First-principles data

r2SCAN molecular dynamics predicts that one impact of a neutral 25 eV Xe atom on (100) surface of silicon, initially bare with p(2×2) buckled dimers, after addition of 13.5 fluorine atoms per square nanometer (θ = 0° from the surface normal, impact parameter b = 0.72 Å (F, height 1.0 Å) and 1.81 Å (Si, depth 0.2 Å), T<sub>slab</sub> = 0 K, depth = 0 at the topmost host atom, negative above) (remark: the total energy wasn't well conserved; one trajectory, not a mean) has an instantaneous slab kinetic energy (t = 63.8 fs) of 9.55 eV, an instantaneous slab kinetic energy (t = 82.7 fs) of 9.98 eV, an instantaneous slab kinetic energy (t = 191.1 fs) of 6.13 eV, an instantaneous slab kinetic energy (t = 350.1 fs) of 7.33 eV, an instantaneous slab kinetic energy (t = 551.1 fs) of 5.11 eV and an instantaneous slab kinetic energy (t = 698.1 fs) of 3.80 eV.